Relaxed structures from a DFT study of Re at the Σ11 (113)[1-10] symmetric tilt grain boundary in fcc Cu

They can include metastable forms and reference structures, such as a clean host or a free molecule. Learned potentials proposed many of the starting structures, and made any amorphous part.

A slab (Cu175Re), relaxed in r2SCAN with the first 24 atoms held:
176
Lattice="5.0567 -8.3857 0 5.0567 8.3857 0 0 0 35.59" pbc="T T F"
Cu 3.157 -3.975 16.061
Cu 5.686 -3.975 16.061
Cu 1.893 0.218 16.061
Cu 4.422 0.218 16.061
Cu 6.95 0.218 16.061
Cu 9.479 0.218 16.061
Cu 3.157 4.411 16.061
Cu 5.686 4.411 16.061
Cu 5.686 -6.247 17.254
Cu 1.893 -2.054 17.254
Cu 4.422 -2.054 17.254
Cu 6.95 -2.054 17.254
Cu 3.158 2.139 17.254
Cu 5.686 2.139 17.254
Cu 8.214 2.139 17.254
Cu 4.422 6.332 17.254
Cu 3.157 -3.977 18.452
Cu 5.686 -3.977 18.452
Cu 1.893 0.216 18.452
Cu 4.422 0.216 18.452
Cu 6.95 0.216 18.452
Cu 9.479 0.216 18.452
Cu 3.157 4.409 18.452
Cu 5.686 4.409 18.452
Cu 4.448 -4.37 6.507
Cu 6.976 -4.37 6.507
Cu 0.656 -0.177 6.508
Cu 3.184 -0.177 6.507
Cu 5.712 -0.177 6.508
Cu 8.241 -0.177 6.508
Cu 4.447 4.015 6.507
Cu 6.976 4.016 6.508
Cu 4.449 -6.657 7.433
Cu 3.183 -2.464 7.432
Cu 5.712 -2.464 7.432
Cu 8.24 -2.464 7.432
Cu 1.92 1.729 7.43
Cu 4.448 1.728 7.433
Cu 6.977 1.729 7.433
Cu 5.712 5.921 7.432
Cu 3.182 -4.776 8.56
Cu 5.71 -4.776 8.56
Cu 1.918 -0.584 8.56
Cu 4.446 -0.583 8.56
Cu 6.974 -0.583 8.56
Cu 9.503 -0.583 8.56
Cu 3.182 3.61 8.56
Cu 5.71 3.61 8.56
Cu 5.708 -7.044 9.624
Cu 1.915 -2.851 9.625
Cu 4.443 -2.851 9.624
Cu 6.971 -2.851 9.625
Cu 3.178 1.342 9.624
Cu 5.707 1.342 9.625
Cu 8.236 1.342 9.625
Cu 4.443 5.535 9.624
Cu 4.44 -5.135 10.71
Cu 6.968 -5.134 10.709
Cu 0.647 -0.942 10.71
Cu 3.175 -0.941 10.71
Cu 5.704 -0.942 10.71
Cu 8.232 -0.942 10.71
Cu 4.439 3.251 10.71
Cu 6.968 3.252 10.71
Cu 3.171 -3.224 11.782
Cu 5.699 -3.225 11.782
Cu 1.906 0.968 11.783
Cu 4.433 0.968 11.782
Cu 6.963 0.968 11.784
Cu 9.492 0.968 11.782
Cu 3.17 5.161 11.782
Cu 5.698 5.161 11.782
Cu 5.695 -5.515 12.87
Cu 1.902 -1.323 12.871
Cu 4.431 -1.322 12.871
Cu 6.959 -1.323 12.871
Cu 3.166 2.871 12.87
Cu 5.695 2.871 12.871
Cu 8.223 2.871 12.871
Cu 4.43 7.064 12.871
Cu 4.427 -3.604 13.928
Cu 6.955 -3.606 13.928
Cu 0.634 0.588 13.929
Cu 3.163 0.588 13.929
Cu 5.69 0.588 13.928
Cu 8.22 0.588 13.928
Cu 4.427 4.782 13.929
Cu 6.955 4.781 13.928
Cu 4.425 -5.892 15.045
Cu 3.161 -1.7 15.046
Cu 5.69 -1.7 15.046
Cu 8.217 -1.7 15.046
Cu 1.896 2.492 15.045
Cu 4.424 2.494 15.045
Cu 6.953 2.493 15.047
Cu 5.689 6.685 15.046
Cu 4.428 -5.893 19.461
Cu 3.16 -1.701 19.459
Cu 5.691 -1.702 19.464
Cu 8.219 -1.702 19.463
Cu 1.897 2.49 19.463
Cu 4.424 2.492 19.462
Cu 6.955 2.494 19.46
Cu 5.69 6.684 19.459
Cu 4.43 -3.603 20.587
Cu 6.958 -3.607 20.589
Cu 0.637 0.588 20.588
Cu 3.166 0.587 20.587
Cu 5.698 0.589 20.581
Cu 8.221 0.589 20.581
Cu 4.43 4.783 20.588
Cu 6.959 4.782 20.589
Cu 5.697 -5.514 21.639
Cu 1.905 -1.322 21.632
Cu 4.434 -1.323 21.635
Cu 6.963 -1.322 21.636
Cu 3.17 2.871 21.638
Cu 5.698 2.87 21.633
Cu 8.227 2.87 21.633
Cu 4.434 7.063 21.637
Cu 3.173 -3.222 22.734
Cu 5.703 -3.223 22.737
Cu 1.91 0.975 22.73
Cu 4.442 0.967 22.728
Cu 6.966 0.964 22.731
Cu 9.49 0.967 22.729
Cu 3.172 5.163 22.738
Cu 5.702 5.164 22.735
Cu 4.438 -5.129 23.796
Cu 6.97 -5.129 23.801
Cu 0.653 -0.937 23.796
Cu 3.174 -0.939 23.796
Cu 5.702 -0.938 23.802
Cu 8.237 -0.937 23.802
Cu 4.444 3.257 23.796
Cu 6.97 3.25 23.788
Cu 5.703 -7.041 24.882
Cu 1.916 -2.855 24.89
Cu 4.44 -2.84 24.89
Cu 6.973 -2.842 24.894
Cu 3.189 1.341 24.881
Cu 5.712 1.346 24.884
Cu 8.235 1.347 24.884
Cu 4.449 5.548 24.891
Cu 3.178 -4.762 25.961
Cu 5.7 -4.746 25.968
Cu 1.921 -0.581 25.968
Cu 4.451 -0.571 25.972
Cu 6.977 -0.564 25.962
Cu 9.502 -0.569 25.973
Cu 3.195 3.639 25.966
Cu 5.718 3.621 25.96
Cu 3.189 -2.5 27.045
Cu 5.716 -2.487 27.048
Cu 8.241 -2.487 27.047
Cu 6.982 1.691 27.029
Cu 5.712 5.885 27.044
Cu 4.432 -6.693 27.054
Re 1.924 1.714 27.115
Cu 4.475 1.693 27.052
Cu 4.434 -4.385 28.165
Cu 6.981 -4.347 28.201
Cu 0.654 -0.212 28.199
Cu 3.194 -0.212 28.198
Cu 5.722 -0.191 28.167
Cu 8.241 -0.191 28.168
Cu 4.473 3.998 28.162
Cu 6.982 3.995 28.16
Cu 1.924 -2.127 29.104
Cu 4.466 -2.115 29.111
Cu 6.981 -2.065 29.114
Cu 5.745 2.089 29.101
Cu 8.222 2.089 29.102
Cu 4.439 6.267 29.109
Cu 5.696 -6.266 29.182
Cu 3.214 2.121 29.182

A slab (Cu175Re, net moment 1.3 μB), relaxed in r2SCAN with the first 24 atoms held:
176
Lattice="5.0567 -8.3857 0 5.0567 8.3857 0 0 0 35.59" pbc="T T F"
Cu 3.157 -3.975 16.061
Cu 5.686 -3.975 16.061
Cu 1.893 0.218 16.061
Cu 4.422 0.218 16.061
Cu 6.95 0.218 16.061
Cu 9.479 0.218 16.061
Cu 3.157 4.411 16.061
Cu 5.686 4.411 16.061
Cu 5.686 -6.247 17.254
Cu 1.893 -2.054 17.254
Cu 4.422 -2.054 17.254
Cu 6.95 -2.054 17.254
Cu 3.158 2.139 17.254
Cu 5.686 2.139 17.254
Cu 8.214 2.139 17.254
Cu 4.422 6.332 17.254
Cu 3.157 -3.977 18.452
Cu 5.686 -3.977 18.452
Cu 1.893 0.216 18.452
Cu 4.422 0.216 18.452
Cu 6.95 0.216 18.452
Cu 9.479 0.216 18.452
Cu 3.157 4.409 18.452
Cu 5.686 4.409 18.452
Cu 4.448 -4.371 6.507
Cu 6.977 -4.371 6.507
Cu 0.655 -0.178 6.507
Cu 3.184 -0.178 6.507
Cu 5.712 -0.178 6.507
Cu 8.241 -0.178 6.507
Cu 4.448 4.015 6.507
Cu 6.977 4.015 6.507
Cu 4.448 -6.658 7.431
Cu 3.184 -2.465 7.431
Cu 5.713 -2.465 7.432
Cu 8.24 -2.465 7.432
Cu 1.92 1.728 7.433
Cu 4.448 1.728 7.431
Cu 6.976 1.728 7.432
Cu 5.713 5.921 7.431
Cu 3.182 -4.777 8.56
Cu 5.71 -4.777 8.56
Cu 1.918 -0.584 8.56
Cu 4.446 -0.584 8.559
Cu 6.974 -0.584 8.56
Cu 9.503 -0.584 8.56
Cu 3.182 3.609 8.56
Cu 5.71 3.609 8.56
Cu 5.707 -7.045 9.624
Cu 1.915 -2.852 9.624
Cu 4.443 -2.852 9.624
Cu 6.972 -2.852 9.625
Cu 3.18 1.341 9.624
Cu 5.707 1.341 9.624
Cu 8.236 1.341 9.624
Cu 4.443 5.534 9.624
Cu 4.439 -5.135 10.71
Cu 6.968 -5.135 10.71
Cu 0.647 -0.942 10.709
Cu 3.176 -0.942 10.709
Cu 5.704 -0.942 10.71
Cu 8.232 -0.942 10.71
Cu 4.44 3.251 10.71
Cu 6.968 3.251 10.71
Cu 3.171 -3.225 11.782
Cu 5.698 -3.225 11.783
Cu 1.906 0.968 11.781
Cu 4.435 0.968 11.783
Cu 6.963 0.968 11.782
Cu 9.491 0.968 11.783
Cu 3.171 5.161 11.782
Cu 5.699 5.161 11.782
Cu 5.695 -5.515 12.87
Cu 1.902 -1.323 12.87
Cu 4.431 -1.323 12.871
Cu 6.959 -1.322 12.871
Cu 3.166 2.87 12.871
Cu 5.695 2.87 12.871
Cu 8.223 2.87 12.871
Cu 4.431 7.063 12.871
Cu 4.427 -3.605 13.929
Cu 6.956 -3.605 13.927
Cu 0.635 0.588 13.927
Cu 3.162 0.588 13.928
Cu 5.691 0.588 13.929
Cu 8.22 0.588 13.929
Cu 4.428 4.781 13.929
Cu 6.955 4.781 13.927
Cu 4.425 -5.893 15.045
Cu 3.16 -1.7 15.046
Cu 5.689 -1.7 15.046
Cu 8.218 -1.7 15.047
Cu 1.897 2.493 15.047
Cu 4.425 2.493 15.046
Cu 6.953 2.493 15.047
Cu 5.69 6.686 15.045
Cu 4.425 -5.894 19.464
Cu 3.16 -1.701 19.461
Cu 5.689 -1.701 19.46
Cu 8.218 -1.701 19.46
Cu 1.896 2.493 19.459
Cu 4.425 2.491 19.464
Cu 6.953 2.491 19.458
Cu 5.689 6.684 19.461
Cu 4.43 -3.604 20.586
Cu 6.957 -3.605 20.586
Cu 0.637 0.588 20.586
Cu 3.164 0.589 20.586
Cu 5.694 0.589 20.587
Cu 8.22 0.588 20.587
Cu 4.428 4.78 20.586
Cu 6.957 4.782 20.587
Cu 5.697 -5.516 21.637
Cu 1.904 -1.324 21.637
Cu 4.433 -1.321 21.632
Cu 6.96 -1.325 21.635
Cu 3.166 2.87 21.636
Cu 5.698 2.87 21.634
Cu 8.223 2.87 21.634
Cu 4.431 7.064 21.632
Cu 3.172 -3.227 22.731
Cu 5.698 -3.225 22.732
Cu 1.907 0.968 22.733
Cu 4.437 0.968 22.733
Cu 6.964 0.967 22.733
Cu 9.491 0.968 22.732
Cu 3.172 5.162 22.733
Cu 5.697 5.159 22.731
Cu 4.441 -5.134 23.8
Cu 6.968 -5.125 23.801
Cu 0.645 -0.941 23.794
Cu 3.175 -0.942 23.793
Cu 5.704 -0.941 23.799
Cu 8.231 -0.94 23.8
Cu 4.437 3.251 23.802
Cu 6.967 3.252 23.8
Cu 5.709 -7.038 24.881
Cu 1.913 -2.853 24.88
Cu 4.438 -2.85 24.884
Cu 6.97 -2.847 24.882
Cu 3.176 1.345 24.88
Cu 5.708 1.345 24.888
Cu 8.235 1.347 24.888
Cu 4.445 5.535 24.884
Cu 3.18 -4.762 25.968
Cu 5.706 -4.763 25.984
Cu 1.916 -0.572 25.955
Cu 4.436 -0.562 25.955
Cu 6.973 -0.561 25.966
Cu 9.51 -0.56 25.956
Cu 3.184 3.621 25.983
Cu 5.71 3.622 25.968
Cu 4.446 -6.696 27.038
Cu 3.176 -2.494 27.034
Cu 5.697 -2.466 27.021
Cu 8.25 -2.466 27.022
Cu 1.918 1.684 27.036
Cu 4.447 1.688 27.036
Cu 6.975 1.704 27.038
Cu 5.716 5.891 27.034
Cu 4.428 -4.387 28.185
Re 6.977 -4.36 28.225
Cu 0.653 -0.201 28.158
Cu 3.183 -0.201 28.157
Cu 5.705 -0.174 28.162
Cu 8.246 -0.174 28.162
Cu 4.47 4 28.186
Cu 6.977 4.008 28.159
Cu 5.696 -6.313 29.137
Cu 1.918 -2.095 29.094
Cu 4.46 -2.101 29.096
Cu 6.975 -2.047 29.14
Cu 3.202 2.072 29.137
Cu 5.721 2.094 29.096
Cu 8.232 2.095 29.097
Cu 4.432 6.284 29.095

A slab (Cu175Re, net moment 3.1 μB), relaxed in r2SCAN with the first 24 atoms held:
176
Lattice="5.0567 -8.3857 0 5.0567 8.3857 0 0 0 35.59" pbc="T T F"
Cu 3.157 -3.975 16.061
Cu 5.686 -3.975 16.061
Cu 1.893 0.218 16.061
Cu 4.422 0.218 16.061
Cu 6.95 0.218 16.061
Cu 9.479 0.218 16.061
Cu 3.157 4.411 16.061
Cu 5.686 4.411 16.061
Cu 5.686 -6.247 17.254
Cu 1.893 -2.054 17.254
Cu 4.422 -2.054 17.254
Cu 6.95 -2.054 17.254
Cu 3.158 2.139 17.254
Cu 5.686 2.139 17.254
Cu 8.214 2.139 17.254
Cu 4.422 6.332 17.254
Cu 3.157 -3.977 18.452
Cu 5.686 -3.977 18.452
Cu 1.893 0.216 18.452
Cu 4.422 0.216 18.452
Cu 6.95 0.216 18.452
Cu 9.479 0.216 18.452
Cu 3.157 4.409 18.452
Cu 5.686 4.409 18.452
Cu 4.448 -4.37 6.507
Cu 6.976 -4.37 6.507
Cu 0.655 -0.177 6.508
Cu 3.184 -0.178 6.507
Cu 5.712 -0.177 6.507
Cu 8.24 -0.177 6.508
Cu 4.448 4.015 6.507
Cu 6.976 4.015 6.507
Cu 4.448 -6.657 7.432
Cu 3.184 -2.464 7.432
Cu 5.712 -2.464 7.432
Cu 8.241 -2.464 7.432
Cu 1.92 1.728 7.432
Cu 4.448 1.728 7.432
Cu 6.976 1.728 7.432
Cu 5.712 5.921 7.432
Cu 3.182 -4.776 8.56
Cu 5.71 -4.776 8.56
Cu 1.918 -0.584 8.56
Cu 4.446 -0.583 8.56
Cu 6.974 -0.583 8.56
Cu 9.503 -0.584 8.56
Cu 3.182 3.609 8.56
Cu 5.71 3.609 8.56
Cu 5.707 -7.044 9.624
Cu 1.915 -2.851 9.624
Cu 4.443 -2.851 9.624
Cu 6.971 -2.851 9.624
Cu 3.179 1.341 9.625
Cu 5.707 1.342 9.624
Cu 8.235 1.342 9.625
Cu 4.443 5.534 9.624
Cu 4.439 -5.135 10.71
Cu 6.968 -5.135 10.71
Cu 0.647 -0.942 10.71
Cu 3.175 -0.942 10.71
Cu 5.704 -0.942 10.71
Cu 8.232 -0.942 10.709
Cu 4.439 3.251 10.709
Cu 6.968 3.251 10.709
Cu 3.17 -3.225 11.782
Cu 5.698 -3.225 11.782
Cu 1.906 0.968 11.782
Cu 4.434 0.968 11.783
Cu 6.963 0.968 11.783
Cu 9.491 0.968 11.782
Cu 3.17 5.161 11.782
Cu 5.699 5.161 11.783
Cu 5.695 -5.515 12.871
Cu 1.902 -1.322 12.871
Cu 4.431 -1.322 12.87
Cu 6.959 -1.322 12.87
Cu 3.166 2.87 12.87
Cu 5.695 2.871 12.87
Cu 8.223 2.87 12.87
Cu 4.43 7.063 12.871
Cu 4.427 -3.605 13.928
Cu 6.955 -3.605 13.928
Cu 0.634 0.588 13.928
Cu 3.163 0.588 13.928
Cu 5.691 0.588 13.929
Cu 8.219 0.588 13.928
Cu 4.426 4.781 13.928
Cu 6.955 4.781 13.928
Cu 4.425 -5.893 15.046
Cu 3.161 -1.7 15.046
Cu 5.689 -1.7 15.045
Cu 8.217 -1.7 15.046
Cu 1.897 2.493 15.046
Cu 4.425 2.493 15.045
Cu 6.953 2.493 15.045
Cu 5.689 6.685 15.046
Cu 4.424 -5.894 19.461
Cu 3.161 -1.701 19.46
Cu 5.689 -1.701 19.462
Cu 8.217 -1.702 19.46
Cu 1.897 2.491 19.461
Cu 4.425 2.491 19.462
Cu 6.953 2.492 19.462
Cu 5.689 6.684 19.462
Cu 4.429 -3.604 20.588
Cu 6.957 -3.605 20.588
Cu 0.636 0.589 20.587
Cu 3.165 0.588 20.588
Cu 5.693 0.587 20.582
Cu 8.222 0.587 20.588
Cu 4.428 4.78 20.587
Cu 6.958 4.781 20.587
Cu 5.696 -5.516 21.636
Cu 1.904 -1.324 21.634
Cu 4.432 -1.324 21.635
Cu 6.96 -1.324 21.635
Cu 3.166 2.87 21.637
Cu 5.696 2.87 21.636
Cu 8.226 2.87 21.636
Cu 4.432 7.062 21.634
Cu 3.172 -3.225 22.735
Cu 5.699 -3.227 22.737
Cu 1.907 0.967 22.733
Cu 4.438 0.968 22.728
Cu 6.961 0.968 22.727
Cu 9.491 0.967 22.733
Cu 3.17 5.161 22.735
Cu 5.699 5.16 22.733
Cu 4.438 -5.131 23.805
Cu 6.966 -5.13 23.805
Cu 0.647 -0.943 23.797
Cu 3.179 -0.941 23.797
Cu 5.704 -0.941 23.798
Cu 8.228 -0.94 23.797
Cu 4.438 3.253 23.8
Cu 6.967 3.252 23.8
Cu 5.707 -7.037 24.876
Cu 1.918 -2.851 24.886
Cu 4.445 -2.847 24.893
Cu 6.969 -2.847 24.893
Cu 3.185 1.341 24.878
Cu 5.706 1.339 24.883
Cu 8.229 1.343 24.878
Cu 4.439 5.535 24.886
Cu 3.183 -4.757 25.97
Cu 5.709 -4.754 25.98
Cu 1.922 -0.571 25.953
Cu 4.447 -0.566 25.972
Cu 6.975 -0.566 25.972
Cu 9.501 -0.57 25.954
Cu 3.178 3.627 25.97
Cu 5.709 3.621 25.958
Cu 4.437 -6.689 27.016
Cu 3.184 -2.483 27.036
Cu 5.712 -2.486 27.045
Cu 8.241 -2.483 27.037
Cu 1.927 1.696 27.015
Cu 4.451 1.704 27.031
Cu 6.972 1.705 27.031
Cu 5.713 5.888 27.022
Cu 0.658 -0.214 28.145
Cu 4.444 -4.36 28.205
Cu 6.978 -4.36 28.204
Cu 3.183 -0.165 28.183
Cu 5.714 -0.17 28.166
Cu 8.246 -0.164 28.185
Cu 4.453 4.02 28.155
Cu 6.969 4.02 28.155
Cu 1.921 -2.091 29.088
Cu 4.448 -2.069 29.094
Cu 6.98 -2.069 29.095
Cu 3.214 2.131 29.108
Cu 5.71 2.11 29.096
Cu 8.206 2.13 29.108
Cu 4.45 6.295 29.088
Re 5.709 -6.336 29.198
